DFT results

PET-OMat-S (machine-learned potential) predicts that HfMoO$_4$ [Cmmm] has a volume of 12.4 Å³ per atom.
PBEsol predicts that Ag$_3$Cu$_7$ [Pmmm] has a volume of 13.0 Å³ per atom.
r2SCAN predicts that B20 AlPt [P2$_1$3] has a volume of 14.5 Å³ per atom.
r2SCAN predicts that Cd2Si2As3P [C2] has a volume of 23.2 Å³ per atom.
HSE06 gives CaCu3Si3GeO12 [R-3] a volume of 8.6 Å³ per atom.
PBEsol gives CdZn2SSe2 [C222] a volume of 20.6 Å³ per atom.
HSE06 gives Fe$_4$InZr$_3$ [C2/m] a volume of 15.3 Å³ per atom.
MACE-MPA-0+D3(BJ) (machine-learned potential) gives MgZn3O4 [P21/m] a volume of 9.8 Å³ per atom.
MACE-MPA-0 (machine-learned potential) gives HfO$_3$Zn [Pnma] a volume of 11.6 Å³ per atom.
r2SCAN predicts that As$_2$IrLaRh [P4/nmm] has a volume of 18.7 Å³ per atom.
r2SCAN predicts that Ru3Cu2Al5 [P2/m] has a volume of 13.1 Å³ per atom.
MACE-MPA-0+D3(BJ) (machine-learned potential) predicts that Al$_2$Ge$_4$Sr$_3$ [C2/m] has a volume of 23.9 Å³ per atom.
r2SCAN gives Cr$_2$W$_3$ [P4/mmm] a volume of 14.1 Å³ per atom.
r2SCAN predicts that La$_2$NiY [P4mm] has a volume of 28.7 Å³ per atom.
MACE-MPA-0 (machine-learned potential) gives AlCuIrZr [F$\bar{4}$3m] a volume of 15.8 Å³ per atom.
HSE06 gives As$_2$O$_6$Ra [P$\bar{3}$1m] a volume of 13.9 Å³ per atom.